formula, case, functional, remark, ⁷¹Ga C_Q [MHz]
non-crystalline Ga-Zn oxide of metal composition Ga:Zn = 5:1, "Ga atom (bonded to 4 O; 3.99 Å from the defect) at an O vacancy holding one H (charge +1; as H on metal; the missing O was bonded to 3 Ga; nearest metals Ga at 1.6 Å, Ga at 1.9 Å, Ga at 3.0 Å, Ga at 3.2 Å and Ga at 3.6 Å)", HSE06 on r2SCAN geometries, such values missed their lab check; a learned potential made the glass; includes a lasting rearrangement of the glass, 18.8
non-crystalline In-Ga oxide of metal composition In:Ga = 1:5, "Ga atom (bonded to 4 O; 3.87 Å from the defect) at interstitial H (charge -1; as H on metal; nearest metals Ga at 1.5 Å, In at 2.3 Å, Ga at 2.3 Å, Ga at 3.5 Å and Ga at 3.5 Å)", LAK on r2SCAN geometries, such values missed their lab check; a learned potential made the glass; usually not the lowest form at this charge; includes a lasting rearrangement of the glass, -28.3